Computed values

formula; symmetry; system; functional; remark; result
Ir1 Se2; P-3m1; +2.4% (0001) biaxial strain, out-of-plane dimension fixed; PBE+D3(BJ); -; "DOS at the Fermi level 0.671 states/eV per atom; mean carrier speed at the Fermi energy 3.897 10⁵ m/s; energy relative to the unstrained structure 15.44 meV per atom; mean in-plane stress σ∥ (positive = tensile) 5.098 GPa"
Nb; Im-3m; -; RPBE; -; "DOS at the Fermi level 1.578 states/eV per atom; mean carrier speed at the Fermi energy 5.643 10⁵ m/s"
Ag3 Cu2 Ga1 Ni2; Pmmm; under 9 GPa pressure; DFT-PBEsol; -; DOS at the Fermi level 0.267 states/eV per atom
Co1 Ni1 Pt2 Si4; Pm; keeping the Pt2PdNiSi4 lattice; DFT-PBE; -; DOS at the Fermi level 0.321 states/eV per atom
Sb; Pm-3m; under 0.5 GPa pressure; RPBE; -; "DOS at the Fermi level 0.496 states/eV per atom; mean carrier speed at the Fermi energy 15.81 10⁵ m/s"
Co1 Sb6 Te2; P-62m; keeping the CoAs6Te2 lattice; DFT (LDA); doubtful; DOS at the Fermi level 0.731 states/eV per atom
Br4 Fe1 Mn1; -; 2D slab, uniaxial strain of +4% in the sheet plane, transverse to the shortest primitive vector, no Poisson relaxation; RPBE; -; "DOS at the Fermi level 0.843 states/eV per atom; spin polarization near the Fermi level -100 %; max. atomic spin moment ms 4.369 Bohr magnetons"
C1 Cr2 Mo1 N3 Ta1; P3m1; -; WC; -; DOS at the Fermi level 0.381 states/eV per atom
ordered W0.5Mo0.5N; Pmm2; +4.5% equibiaxial strain in (010); DFT-r2SCAN; -; "DOS at the Fermi level 0.555 states/eV per atom; mean carrier speed at the Fermi energy 5.042 10⁵ m/s"
GaInN2; P4/mmm; on the lattice of ScInN2; WC; -; "DOS at the Fermi level 0.183 states/eV per atom; mean carrier speed at the Fermi energy 2.731 10⁵ m/s"
C2 Ta1 V1; P-6m2; under 3 GPa pressure; r²SCAN+rVV10; -; "DOS at the Fermi level 0.428 states/eV per atom; mean carrier speed at the Fermi energy 4.047 10⁵ m/s"
Cr1 N4 Nb3; Imm2; -1% equibiaxial strain in (010); DFT-PBEsol; -; "DOS at the Fermi level 0.365 states/eV per atom; energy relative to the unstrained structure 4.622 meV per atom; mean in-plane stress σ∥ (positive = tensile) -7.502 GPa"